Calculated properties

hybrid DFT (HSE06) run on monoclinic HfO2 (No. 14), bromine substituting for oxygen (Br_O), charge +2, spin 1/2, on the O site with 3 Hf at a mean 2.08 Å, about C1 symmetry, nucleus: O with 3 Hf at 2.04 to 2.15 Å, 2.64 Å from the atom with the most spin (remark: this charge is never the stable one) finished: site-projected net spin of p character (PAW sphere) = 0.031 electrons
DFT (r2SCAN) run on amorphous indium-zinc oxide (5:1 In:Zn), O atom (bonded to 3 In and 1 Zn; 3.41 Å from the defect) at an O vacancy (charge 0; the missing O was bonded to 3 In; nearest metals In at 1.5 Å, In at 1.9 Å, In at 2.7 Å, In at 2.8 Å and Zn at 2.9 Å) (remark: not checked against measurements; a learned potential made the glass; with the core hole its sign may differ) finished: O 1s binding energy shift in the initial-state approximation, relative to the O mean in the pristine film = 0.21 eV, O 1s binding energy shift without final-state effects, relative to the same atom in the absence of the defect = -0.13 eV
r2SCAN-D4//ωB97X-D3(BJ) run on formation of RhH(CH2CHCH2)(SiH3)(CO)2 from Rh(CH2CHCH2)(CO)2 and SiH4 by gas-phase oxidative addition (remark: the same calculation in ωB97M-V missed its lab check on transition metals' reaction enthalpies) finished: enthalpy of reaction at 298 K = -22.7 kJ/mol
PBE0-D3(BJ) on r2SCAN+rVV10 geometries run on amorphous-phase Na2Si2O5, reaction Na-O + NH3 → Na-NH2 + H-O of one molecule with one Na-O bond, lowest found in a search over such bonds (remark: barely checked against measurements; a learned potential made the glass; probably about 0.2 eV too low, to judge by coupled cluster on molecules; the search is unsure in glasses with a metal; includes a lasting rearrangement of the glass) finished: relative TS energy ΔE_TS (w.r.t. the gas-phase reactant and guest-free glass) = 0.39 eV
hybrid DFT (HSE06) run on Si, tin–platinum complex (Sn_Si–Pt_Si), charge +1, spin 1/2, about Cs symmetry, nucleus: Si with 4 Si at 2.35 Å, 3.76 Å from the atom with the most spin, mean of 2 alike (remark: the isotropic part lacks core polarization) finished: smallest-magnitude principal value of the ²⁹Si hyperfine tensor = -11.9 MHz, ²⁹Si principal hyperfine coupling constant (intermediate in magnitude) = -12.4 MHz, ²⁹Si A-tensor eigenvalue of greatest magnitude = -24.4 MHz
DD-r2SCAN run on HfSiO4 (I41/amd), Si on Hf's site, net spin 1 μB at charge -1 and 0 μB at charge -2 (remark: such values missed their lab check) finished: reorganisation energy λ for q = -1, starting at the q = -2 equilibrium geometry = 1.68 eV, S (q = -1, from the q = -2 geometry) = 29, effective phonon frequency ħΩ for charge state -1 in the -1/-2 configuration coordinate diagram = 52 meV, reorganisation energy λ for q = -2, starting at the q = -1 equilibrium geometry = 1.56 eV, S (q = -2, from the q = -1 geometry) = 32, effective phonon frequency ħΩ for charge state -2 in the -1/-2 configuration coordinate diagram = 43 meV
DD-PBE0 on HSE06 geometries run on AlN, titanium–beryllium complex (Ti_Al–Be_Al), charge -1, spin 1/2, about Cs symmetry, nucleus: Al with 4 N at 1.87 to 1.92 Å, 3.26 Å from the atom with the most spin, mean of 2 alike (remark: the sign means little, as η is near 1) finished: aluminum-27 nuclear quadrupole coupling eQV_zz/h = 3.23 MHz
rev-vdW-DF2//r2SCAN+rVV10 run on W(110), with half a layer of O in threefold hollows (2×1), after adsorbing 7.1 F per nm², reaction 1/2 F2(g) → F(surface), 1.13 nm² cell (remark: r2SCAN+rVV10 missed its lab check; a rebuilt layer, which a real surface needn't reach) finished: mean energy of reaction for building up this coverage from zero = -3.63 eV, mean ΔE_rxn from 3.5 nm⁻² up to this coverage = -3.51 eV
r2SCAN+rVV10//rev-vdW-DF2 run on Ru(chd) adsorbed on Al/Ru-terminated RuAl(110), chd: 1,3-cyclohexadiene (remark: the same calculation in rev-vdW-DF2 missed its lab check; the slab's lower magnetic state isn't used) finished: ΔE_f (vs. Ru(s), CH4(g), H2(g)) = 6.36 eV
LAK on r2SCAN geometries run on Ga2O3 with an amorphous structure, O atom (bonded to 3 Ga; 2.89 Å from the defect) (the higher in coupling of 2 such) at interstitial H (charge -1; as a hydroxyl; nearest metals Ga at 2.5 Å, Ga at 2.6 Å, Ga at 2.9 Å, Ga at 3.2 Å and Ga at 3.2 Å) (remark: such values missed their lab check; a learned potential made the glass; it may ionize in a larger cell; metals trap two of the electrons) finished: electric quadrupole coupling constant C_Q of the O-17 nucleus = 5.52 MHz
harmonic transition-state theory on optB88-vdW//rev-vdW-DF2 run on CH3CH(CH3)OH* → CH3C(CH3)OH* + H* on Rh(111) already carrying 3.0 × 10¹⁴ PF3/cm², 1.01 nm² cell (remark: the same calculation in rev-vdW-DF2 missed its lab check on clean surfaces' barriers; any barrier to entering the layer is left out; may be too fast, as any rise to the separated fragments isn't counted) finished: log10 of the reactive uptake coefficient at 300 °C, excluding site blocking by the layer = -1.2
hybrid DFT (HSE06) run on beta-Si3N4, vacancy–titanium complex (V_N–Ti_Si), on the N site with 3 Si neighbours at a mean 1.74 Å, net spin 1 μB at charge -2 and 2 μB at charge -3 (remark: the spin is unsure; such energies were too low in their lab check) finished: vertical absorption energy for exciting an electron from the defect at charge -3 to the conduction band = 0.91 eV, vertical emission energy for radiative hole capture at charge state -3 = 4.86 eV
RPBE on r2SCAN geometries run on B substituted at the Zr position in non-crystalline ZrB2, mean over sites (remark: not checked against measurements; a learned potential made the glass; some hops don't start from their lowest state; sites were chosen for an easy hop of the host's atom) finished: hopping barrier to a neighbouring vacant Zr site = 0.72 eV
hybrid DFT (HSE06) run on Ga dangling bond (backed by two As and one O) with Si in place of the Ga near the interface of Al2O3 on cation-terminated In0.5Ga0.5As(001), 0.3 Å into the In0.5Ga0.5As from interface 2, the lower cation-terminated (001) face of In0.5Ga0.5As against Al2O3 (remark: one site in one model; this method missed its lab check) finished: isotropic part of the 29Si hyperfine tensor at the atom with the largest spin, charge state +1 = -529.9 MHz
DFT (LDA) run on tetragonal (P42/nmc) HfO2 with La on 12.5% of the cation sites and compensating vacancies on 3.12% of the O sites, clamped to the polar phase's (111) plane at +2% biaxial strain, in its own lowest orientation, one quasi-random Hf28La4O62 cell (remark: the same calculation in r2SCAN+rVV10 missed its lab check; the tetragonal cell is distorted, and is tetragonal only on average) finished: energy difference ΔE w.r.t. the monoclinic (m) film = -60.6 meV per formula unit
r2SCAN on PBEsol geometries run on amorphous Mo30Si45C25, melt-quenched (remark: some light atoms bonded to each other; a learned potential made the glass) finished: D(E_F) = 0.35 states/(eV atom)